orthorhombic AuLu2 in Pnma, #62, r2SCAN structure, axes b < a < c / PBEsol / a-axis ρ₀λ figure of merit in the constant-mean-free-path approximation: 34.7 ×10⁻¹⁶ Ω m² / (ρ₀λ)_b, constant mean free path: 23.3 ×10⁻¹⁶ Ω m² / resistivity–mean free path product for transport along c, constant-λ approximation: 33.0 ×10⁻¹⁶ Ω m² / ρ×λ figure of merit (constant mean free path, from the isotropic average of the conductivity tensor): 29.4 ×10⁻¹⁶ Ω m²
Cu adatom (single) on Cu(111), top layer Cu_3W in composition / transition-state theory on PBEsol (remark: not checked against measurements; the added element's arrangement is assumed; only a scale, as the barrier is under 3 kT) / site-to-site jump frequency per path along the easiest direction at 100 °C: 1.2e+11 s⁻¹ / site-to-site jump frequency per path along the easiest direction at 250 °C: 2.6e+11 s⁻¹ / site-to-site jump frequency per path along the easiest direction at 400 °C: 4.2e+11 s⁻¹
TiN(111), with a full layer of O in the places of the next N, and H on one O in three, N atom (in NH3, which has no bond to the surface; bonded to 3 H; accepting an H bond from O) of reacted NH2 (turned into NH3 (with H from the slab, with no bond to the surface)), coverage 1.08 per nm² / RPBE ΔSCF on r²SCAN+rVV10 geometries (remark: not checked against measurements; an idealized termination; other products may be lower; a charge-transfer final state, so the main line may lie higher) / nitrogen 1s core-electron binding energy shift (ΔCEBE) from N bonded to 3 H in gaseous NH3, after addition of the work function of the surface without adsorbate: -1.52 eV
nitrided SiO2 on Si0.75Ge0.25(110) strained to Si, Si atom (bonded to 4 O at 1.60 to 1.63 Å; 6.2 Å into the amorphous SiO2 from the interface) in a stack / HSE06 ΔSCF (remark: atoms' shifts narrowly missed their lab check; one small model of the interface; the frozen core made Si's shifts 12% too large in test molecules; includes this model's interface dipole) / ΔEB(Si 2p) referenced to the average line position inside the Si0.75Ge0.25: 3.92 eV
gas-phase dissociation AlMe2(AsH3) → AlMe(AsH3) + CH3 / ωB97M-V//ωB97X-D3(BJ) (remark: not checked against measurements) / dissociation energy at 0 K: 1.93 eV
an adlayer of SiCl on Si-terminated tetragonal WSi2(112), 1.24 nm² cell / rev-vdW-DF2 (remark: not checked against measurements) / average formation energy ΔE_form per adsorbed species at 0.8 adsorbates/nm², with gaseous SiH4, HCl and H2 as references: -1.12 eV / average formation energy ΔE_form per adsorbed species at 3.2 adsorbates/nm², with gaseous SiH4, HCl and H2 as references: -1.32 eV / average formation energy ΔE_form per adsorbed species at 8.0 adsorbates/nm², with gaseous SiH4, HCl and H2 as references: -1.24 eV
interstitial O in amorphous InGaZnO4 of low density (4.75 g/cm³), at a site where it rests at charge 0 as a peroxide ion, with O bonded to Ga at 1.91 Å, In at 2.21 Å, and O bonded to Zn at 2.06 Å, In at 2.22 Å / HSE06 (relaxed in HSE06) (remark: a learned potential made the glass; not checked against measurements, and a related check on crystals missed; one site in one model; a lower form of another sort isn't counted) / U_eff: -0.40 eV
gas-phase ion-pair formation e⁻ + BCl2(NEtMe) → BCl2⁻ + NEtMe⁺ (rearranged) + e⁻ / ωB97M-V//ωB97X-D3(BJ) (remark: not checked against measurements) / thermodynamic threshold energy at 0 K: 9.16 eV
Si(110) surface with its remaining dangling bonds terminated by H, reaction C2H2(g) → C2H2* (addition to dangling bonds; one C atom bonds to each site) at two top atoms that surface each other across a trough (bare Si and bare Si), 1.25 nm² cell / r²SCAN+rVV10 / ZPE correction to the activation barrier, relative to the adsorbed state: -0.02 eV / zero-point vibrational energy (ZPVE) correction to the TS energy, relative to the separated reactants: -0.01 eV / ZPE correction to the adsorption energy of the unreacted adsorbed state: 0.01 eV / change in the product's energy relative to the separated reactants on including ZPE: 0.14 eV
W(110) (clean surface), reaction Hf(MeCp)2Me(OMe) → Hf(MeCp)2(OMe)* + Me* (Hf(MeCp)2Me(OMe) = methoxo(methyl)bis(methylcyclopentadienyl)hafnium) at a full inhibitor layer of bis(dimethylamino)dimethylsilane (bound by SiMe2(NMe2)2 → SiC4H12N* + C2H6N*; 1.3 per nm²), 1.48 nm² cell, gas at 10 Pa / transition-state theory on r²SCAN+rVV10 (remark: not checked against measurements; a product has no bond to the surface, and might desorb; an unconfirmed saddle; the inhibitors move aside, over an unknown barrier; the product can fall back, so it assumes a further step that takes 1 s; with estimated vibrations) / log₁₀ of the net reaction rate per surface site (s⁻¹) at 150 °C, side reactions ignored: -22.5 / log₁₀ of the net reaction rate per surface site (s⁻¹) at 250 °C, side reactions ignored: -21.5 / log₁₀ of the net reaction rate per surface site (s⁻¹) at 350 °C, side reactions ignored: -20.8
Pca2₁ ZrO2 with 3.12% Ba on cation sites, compensated by vacancies on 1.56% of O sites, (001) film at +1% biaxial strain, one quasi-random Zr31BaO63 cell / r²SCAN+rVV10 (remark: not checked against measurements) / unit-cell edge length a: 5.344 Å / cell length b: 5.113 Å / lattice constant c: 5.079 Å
monoclinic ZrO2 in P21/c, interstitial C, charge +1, spin 1/2, about C1 symmetry, nucleus: C with 2 O at 1.40 Å and 2 Zr at 2.34 to 2.39 Å, part of the defect and with the most spin / HSE06 (remark: this charge is never the stable one) / smallest-magnitude principal component of the carbon-13 HFC tensor: 49.9 MHz / ¹³C hyperfine tensor eigenvalue with the second-largest absolute value: 51.4 MHz / principal ¹³C hyperfine coupling constant of largest magnitude: 235 MHz / core spin-polarisation contribution to the ¹³C Fermi contact term: -67.6 MHz
Ge(GeH3)2F-GeH3 + CH3COOOH reaction (aqueous Ge-Ge oxidation, cluster model of Ge), 3 further explicit waters, etchant at 1 mol/L, one-step oxidation / PBE0-D3(BJ)/SMD//B3LYP-D4 (remark: this method missed its lab check; ωB97M-V's barriers for Ge and SiGe are far above those from measured etch rates) / largest free energy barrier at 25 °C measured from the reactants or any preceding minimum: 114.4 kJ/mol / log10(k_Eyring/s⁻¹) per bond at 25 °C with 1 mol/L etchant: -7.2
4H-carborundum in P63mc, #186, B(C)-B(Si), 4H polytype, charge -1, spin 1/2, on the hexagonal site of Si and the quasi-cubic site of C, about Cs symmetry / DD-PBE0 on HSE06 geometries / total spin population on the B atoms: 0.56 electrons / total spin population on the C atoms: 0.31 electrons / total spin population on the Si atoms: 0.12 electrons
bare Ru(0001), O atom (bonded to 3 Ru of the surface) of reacted N2O (split into N2 (on Ru) and O (on Ru)), coverage 0.99 per nm² / r²SCAN on r²SCAN+rVV10 geometries (remark: other products may be lower) / Q_Bader of O (ground state): -0.86 e / final-state Bader charge of O, including the core-hole charge: -0.64 e / adsorbate Bader electron gain in the core-hole state (overstates charge transfer): 0.79
gas-phase dissociative electron attachment e⁻ + GeMe3(StBu) → GeMe3 + StBu⁻ / PBE0-D3(BJ)//ωB97X-D3(BJ) (remark: not checked against measurements) / thermodynamic threshold energy at 0 K: 1.41 eV
amorphous In-Zn-O with In:Zn = 5:1, O atom (of a hydroxyl; neighbours In at 2.19 Å (which has 6 O), Zn at 2.24 Å (4 O), In at 2.27 Å (6 O); H at 0.991 Å; 0.99 Å from the defect) at interstitial H (charge -1; as a hydroxyl; nearest metals Zn at 2.1 Å, In at 2.5 Å, In at 2.5 Å, In at 2.6 Å and In at 3.2 Å) / r2SCAN (remark: such values missed their lab check; a learned potential made the glass; it may ionize in a larger cell; metals trap two of the electrons, and in HSE06 such forms are almost never as stable as charge +1) / ¹⁷O C_Q: -4.74 MHz / asymmetry parameter of the nuclear quadrupole interaction: 0.64
dissociative attachment of a free electron to an isolated CdH molecule producing Cd and H⁻ / CCSD(T)//ωB97X-D3(BJ) (remark: not checked against measurements) / thermodynamic threshold energy at 0 K: -0.06 eV
monolayer SnTe (SnS type), at -2% strain along the armchair axis with the other axis held, uniform polarization reversal at fixed lattice / r2SCAN (remark: not checked against measurements) / switching energy barrier: 9.66 meV per 4-atom cell
amorphous indium gallium zinc oxide with an atomic ratio of In:Ga:Zn = 4:2:3, O atom (bonded to 1 In and 2 Ga; 2.41 Å from the defect) at interstitial H (charge -1; as H on metal; nearest metals In at 1.7 Å, In at 2.1 Å, Zn at 2.9 Å, Ga at 3.0 Å and In at 3.1 Å) / r2SCAN (remark: not checked against measurements; a learned potential made the glass; usually not the lowest form at this charge; without the cell's charged background, about 0.2 eV higher per unit of positive charge; with the core hole its sign may differ) / initial-state O 1s core-level shift (CLS) from the mean O binding energy in the defect-free film: 0.53 eV / ΔEB(O 1s, initial state) with respect to the same site in the defect-free cell: 0.19 eV
O-site Cl dopant in a-Ga2O3, Fermi level at the conduction band minimum, against ½Cl2 and ½O2 / HSE06 (remark: a learned potential made the glass; not checked against measurements) / standard deviation of the site-dependent formation energy for the charge state q = +1: 0.51 eV / standard deviation of the site-dependent formation energy for the charge state q = -1: 0.62 eV
WO2(OH)2(H2O)2 + C6H6O3 = WO2(C6H5O3)(OH)(H2O) + 2 H2O (aqueous), ligand, in any protonation state: maltolate / PBE0-D3(BJ)/SMD//B3LYP-D4 with 12 explicit outer waters (remark: not checked against measurements, and ωB97M-V/SMD's mean absolute error on binding constants is 1.8 log units) / log K at 25 °C: 7.9
HfZrO4 in Pc, vacancy of O, an ordered alloy, in its lowest form at each charge / HSE06 (remark: the supercell may bias an open shell's anisotropy; its two charges lie on unlike sites or axes; not checked against measurements) / (+1/0) charge transition level above the VBM at -1.5% hydrostatic volume change: 3.839 eV / (+1/0) charge transition level above the VBM at +1.5% hydrostatic volume change: 3.878 eV / defect level E(+1/0) − Ev, (001) biaxial strain of -2%: 3.906 eV / defect level E(+1/0) − Ev, (001) biaxial strain of +2%: 3.820 eV / thermodynamic transition level ε(+1/0) relative to the valence band maximum, uniaxial stress along [100] giving -1% strain: 3.843 eV / thermodynamic transition level ε(+1/0) relative to the valence band maximum, uniaxial stress along [100] giving +1% strain: 3.870 eV
vacancy of O at the 180° domain wall on (11-20) in R3c LiNbO3, the Y wall, charge +2, defect at (0.875, 0.25, 0.625) of the non-polar parent's rhombohedral cell, one defect per 82 Å² of wall / r²SCAN+rVV10 (remark: not checked against measurements; uncorrected for its images' field, which can attract the wall) / energy barrier for the domain wall to step through the defect in the easier direction: 0.025 eV / migration barrier for the domain-wall step through the defect, harder direction: 0.058 eV / Ea for domain-wall motion past the defect (overall, easy direction): 0.357 eV / overall energy barrier for the domain wall to pass the defect, harder direction: 0.398 eV
reaction in water in which peracetic acid oxidizes the Si–Si bond of Si(SiH3)2(OH)–SiH3 (a molecular model of silicon), 3 further explicit waters, etchant at 1 mol/L, multistep oxidation / r²SCAN-D4/SMD//B3LYP-D4 (remark: this method missed its lab check) / Gibbs energy change ΔG for forming the prereaction complex from the separated reactants at 25 °C: 19.0 kJ/mol / G_rel of the 1st TS (forming Si–O bond, 25 °C, zero at separated reactants): 77.8 kJ/mol / ΔG(INT) vs. separated reactants (adduct, 25 °C): 60.1 kJ/mol / Gibbs free energy change from the free reactants to the second transition state (Si–O bond forms as the Si–Si and O–O bonds break) at 25 °C: 52.7 kJ/mol / ΔG of the product complex vs. separated reactants (25 °C): -490.1 kJ/mol
bare molybdenum(110) versus amorphous SiO2, OH coverage 4.1 nm⁻², initial uptake of Mo(CO)6 after the inhibitor CF3COOH (100 Pa; a layer with a one-molecule gap in each cell wherever it stays), precursor at 10 Pa / transition-state theory on r²SCAN+rVV10 (no better than guessing on published processes) (remark: this method missed its lab check on sticking probabilities; first steps on ideal surfaces, not a film's selectivity; one patch of a glass that a learned potential made; the slab has a lower form; this approach missed its lab check on selectivity; uptake on Mo(110) is rough) / log10 of the uptake rate ratio of Mo(110) to SiO2 at 150 °C: 2.7 / log10 of the uptake rate ratio of Mo(110) to SiO2 at 250 °C: 2.7
T-phase (P4mm) PbTiO3 (001) layer between two grounded Pt (001) contacts, 9 cation planes thick, ending in TiO2, fcc Pt strained to fit the film, abrupt single-domain model / TASK on r²SCAN+rVV10 geometries (remark: the same calculation in r2SCAN+rVV10 missed its lab check; the film is so thin that its interfaces distort its middle; a band edge is near the Fermi level in r2SCAN+rVV10, so carriers may spill into the film; includes any change in the interface's bonding) / change in electron barrier height on polarisation reversal (pointing away from the electrode minus towards it): 0.70 eV
H loss from Ti(CH3)* to give Ti(CH2)* and H* on Si-terminated C49-TiSi2(021) (a axis shortest, b axis longest) / RPBE//rev-vdW-DF2 (remark: the barrier may be too low, as DFT didn't follow the whole path) / activation barrier relative to the adsorbed reactant: 1.06 eV
interstitial O atom at the Σ5 (210)[001] symmetric tilt boundary of fluorite-structured NiSi2, one solute atom per 1.30 nm² / r2SCAN (remark: not checked against measurements; the cut leaves faces that lie above the crystal's plain ones) / ΔW_sep per solute atom (Rice-Wang), as-cleaved solute site, negative for embrittlement: -0.26 eV / change in ideal work of separation per area, solute remaining where cleavage leaves it: -0.03 J m⁻² / interstitial free-surface segregation energy relative to bulk NiSi2, solute left where the cleavage places it (negative when bound): -2.33 eV
isolated slab with 5 metal-atom layers built from bulk P21/c HfO2 in the (111) orientation, in-plane lattice relaxed, with areas as cut, bare / r²SCAN+rVV10 (remark: not checked against measurements; the k-mesh can miss a band edge) / ionisation energy I (mean of top and bottom faces): 7.25 eV / depth of the conduction band minimum below the vacuum level, averaged over both faces: 2.67 eV / calculated band gap (counting any surface states): 4.59 eV
CaIrSn2 in Cmcm, r2SCAN structure, axes a < c < b / r2SCAN / a-axis ρ₀λ figure of merit in the constant-mean-free-path approximation: 15.5 ×10⁻¹⁶ Ω m² / (ρ₀λ)_b, constant mean free path: 29.9 ×10⁻¹⁶ Ω m² / resistivity–mean free path product for transport along c, constant-λ approximation: 19.7 ×10⁻¹⁶ Ω m² / ρ×λ figure of merit (constant mean free path, from the isotropic average of the conductivity tensor): 20.2 ×10⁻¹⁶ Ω m²
Se-substituted ZnO (P63mc, O-site dopant fraction 2.78%, dopant concentration 1.2×10²¹ cm⁻³), periodic array of neutral dopants, at the undoped r2SCAN lattice, no spin-orbit coupling / LAK on r²SCAN geometries (remark: the same calculation in HSE06 missed its lab check) / calculated Eg(doped) − Eg(undoped), taken between host-like band edges: -0.119 eV